Simulation summary

r2SCAN run on RbTlZn2Sb2 (space group P-3m1) finished: m_h* (harmonic average over directions) = 0.200 m_0
r2SCAN+rVV10 run on Pb6S2SeTe3 (space group C2/m) (remark: doubtful) finished: m_h* (harmonic average over directions) = 0.125 m_0
PBEsol run on Ba₃CaS₄ (space group Cmmm, no. 65) (remark: doubtful) finished: m_h* (harmonic average over directions) = 0.527 m_0
HSE06 run on Li₃PSO₃ (space group Cm, no. 8) finished: m_h* (harmonic average over directions) = 2.061 m_0
EV93 run on In2Al3P3As2 (space group Imm2) finished: m_h* (harmonic average over directions) = 0.293 m_0
HSE06 run on Pt2AgSe3 (space group P-3m1) finished: m_h* (harmonic average over directions) = 1.381 m_0
PBEsol run on CaCu2GeSe4 (space group I-42m) finished: m_h* (harmonic average over directions) = 0.673 m_0, modulus of rigidity (Hill average) = 9.59 GPa, Hill Young's modulus E_H = 27.19 GPa, single-crystal elastic constant C11 = 81.85 GPa, single-crystal elastic constant C12 = 64.36 GPa
r2SCAN+D4 run on CdBr2 (space group P63mc) (remark: doubtful) finished: m_h* (harmonic average over directions) = 1.158 m_0
r2SCAN+D3(BJ) run on SnPt2Se6 (space group P-31m), sheet, 2 layers (remark: doubtful) finished: m_h* (harmonic average over directions) = 1.044 m_0
BLYP+D3 run on Al₅P₄Sb (space group I4̄, no. 82) finished: m_h* (harmonic average over directions) = 0.344 m_0
r2SCAN run on SrCaIn₂Al₂Se₈ (space group P422, no. 89) finished: m_h* (harmonic average over directions) = 0.782 m_0
LDA run on Sc₂S₂BrI (space group Pmm2, no. 25) finished: m_h* (harmonic average over directions) = 0.447 m_0
r2SCAN run on Mg2Zn4S5Se (space group P1) finished: m_h* (harmonic average over directions) = 0.530 m_0, energy relative to the composition-weighted average of Zn₆S₅Se and Mg₆S₅Se in their R3 forms = 5.930 meV per atom
PBEsol run on ZnCd₅S₂SeTe₃ (space group Cm, no. 8) finished: m_h* (harmonic average over directions) = 0.136 m_0, energy relative to the composition-weighted average of Cd₆S₂SeTe₃ and Zn₆S₂SeTe₃ in their Cm forms = 7.465 meV per atom
PBEsol run on Na₂SnI₂Cl₂ (space group Cmmm, no. 65) finished: m_h* (harmonic average over directions) = 0.566 m_0, largest normal-mode wavenumber at the simulation cell's Brillouin-zone center = 171.3 cm-1, energy relative to the composition-weighted average of Na₂SnI₄ and Na₂SnCl₄ in their Cmmm forms = 6.361 meV per atom
rev-vdW-DF2 run on CaTlSCl (space group R3m, no. 160), 2D form, 1 layer finished: m_h* (harmonic average over directions) = 5.285 m_0
r2SCAN run on Hf2PdNiSi2 (space group R3m) finished: m_h* (harmonic average over directions) = 0.612 m_0, modulus of rigidity (Hill average) = 78.18 GPa, Hill Young's modulus E_H = 201.7 GPa, single-crystal elastic constant C11 = 265.9 GPa, single-crystal elastic constant C12 = 112.0 GPa, single-crystal elastic constant C13 = 100.4 GPa
r2SCAN run on PbCd₃Se₃S (space group Cm, no. 8) finished: m_h* (harmonic average over directions) = 0.880 m_0, modulus of rigidity (Hill average) = 8.05 GPa, Hill Young's modulus E_H = 22.37 GPa, energy relative to the composition-weighted average of PbCd₃S₄ and PbCd₃Se₄ in their Cm forms = -2.938 meV per atom, Poisson's ratio (Voigt–Reuss–Hill average) = 0.389, longitudinal sound velocity v_l (polycrystalline) = 2.753 km/s
r2SCAN run on Ca2Cd2P3 (space group C2/m) finished: m_h* (harmonic average over directions) = 0.371 m_0
r2SCAN+SOC run on Sr3As2 (space group Immm) finished: m_h* (harmonic average over directions) = 0.770 m_0
r2SCAN+D3(BJ)-ATM+SOC run on SnZnS₂ (space group Cm, no. 8) finished: m_h* (harmonic average over directions) = 0.467 m_0
MS1 run on Na₃Sr₃Sb₂Bi (space group P6̄2m, no. 189) finished: m_h* (harmonic average over directions) = 0.282 m_0
rVV10 run on Mn₂GeI₆ (space group P3̄1m, no. 162) (remark: not the ground state; doubtful) finished: m_h* (harmonic average over directions) = 0.619 m_0
rVV10 run on HMnCl₃ (space group P1̄, no. 2) (remark: not the ground state; doubtful) finished: m_h* (harmonic average over directions) = 1.478 m_0
r2SCAN run on Ga2ScAl3N4P2 (space group Cm) (remark: doubtful) finished: m_h* (harmonic average over directions) = 0.497 m_0
optB88-vdW run on magnesium boron nitride (space group P4/mmm, no. 123) (remark: doubtful: the gap is so narrow that the bands may be inverted) finished: m_h* (harmonic average over directions) = 0.986 m_0
v2-sregTM run on ZnIn₂Se₂S₂ (space group Cmm2, no. 35) finished: m_h* (harmonic average over directions) = 0.379 m_0
HSE06 run on HgSrO2 (space group R-3m) finished: m_h* (harmonic average over directions) = 1.230 m_0
rVV10 run on Li₂ThBr₆ (space group P3̄1m, no. 162) (remark: doubtful) finished: m_h* (harmonic average over directions) = 1.079 m_0
TPSS run on Ag₄TeSeS₆ (space group P1, no. 1) (remark: doubtful) finished: m_h* (harmonic average over directions) = 1.123 m_0
rVV10 run on WMoS₃Se (space group Pmn2₁, no. 31), 2D form, 1 layer (remark: doubtful) finished: m_h* (harmonic average over directions) = 0.537 m_0
rev-vdW-DF2 run on AlIn₂Se₃ (space group P1, no. 1), 2D form, 1 layer finished: m_h* (harmonic average over directions) = 2.909 m_0